Calculated properties

Task: estimate the HSE06 result for Mg<sub>2</sub>CdZn<sub>2</sub>Se<sub>5</sub> (No. 119) (+2.4% uniaxial strain along [100]).
Answer: lattice constant c 29.08 Å, density 4.437 g/cm³, mean distance to the nearest neighbour 2.538 Å, shortest distance from Mg to its first shell of neighbours 2.560 Å, longest distance from Mg to its first shell of neighbours 2.578 Å and mean transverse strain -0.770 %

Q: What does r2SCAN+D3(BJ) give for C<sub>8</sub>H<sub>6</sub>I<sub>4</sub> (No. 2)?
A: The lowest optical phonon at the zone centre (negative if imaginary) is 25.73 cm⁻¹.

Q: What does HSE06+D3 give for beta-InSe (P63/mmc) (at 2 GPa)?
A: The volume is 28.1 Å³ per atom.

Task: estimate the r2SCAN result for Ag<sub>9</sub>InSn<sub>2</sub> (No. 187).
Answer: volume 19.3 Å³ per atom